Task: estimate the r2SCAN result for Hf2MoN (space group Immm).
Answer: DOS within ~0.2 eV of EF 0.621 states/eV per atom and average Fermi velocity 3.050 10⁵ m/s

Task: estimate the SCAN result for rhombohedral Ca2Pd3Ge (space group R-3m).
Answer: DOS within ~0.2 eV of EF 0.305 states/eV per atom

Q: What does r2SCAN+SOC give for trigonal Sn2PbSi (space group P3m1) (pressurized to 1.5 GPa)?
A: The DOS within ~0.2 eV of EF is 0.165 states/eV per atom.

Q: What does r2SCAN+D3(BJ) give for SnCGeSi5 (space group Pmm2) (+4.5% shear strain between [001] and [010])?
A: The DOS within ~0.2 eV of EF is 0.063 states/eV per atom.